Calculated properties

HSE06 on r²SCAN geometries predicts that an In atom (neighbours O at 2.03, 2.10, 2.12 and 2.12 Å; nearest metal Zn at 3.00 Å; 2.5 Å from the defect) at an O vacancy with one H 4.1 Å away (charge 0; as H on metal; the missing O was bonded to 1 In, 1 Ga and 1 Zn; the metals nearest to the vacant site are In at 2.2 Å, Zn at 2.3 Å, In at 2.5 Å, Zn at 2.5 Å and Zn at 3.2 Å) in amorphous InGaZnO4 (cooled at 3 K/ps) (remark: not checked against measurements; a learned potential made the glass; the structure isn't a minimum in HSE06; it may ionize in a larger cell; this method's Ga and In couplings were 30 to 70% too small in two measured radicals; the isotropic part lacks core polarization; this form is never the stable one in HSE06) has a ¹¹⁵In isotropic hyperfine coupling constant of 653 MHz, a principal ¹¹⁵In hyperfine coupling constant of least magnitude of 642 MHz, an intermediate-magnitude principal value of the ¹¹⁵In hyperfine tensor of 645 MHz and a principal ¹¹⁵In hyperfine coupling constant of greatest magnitude of 673 MHz.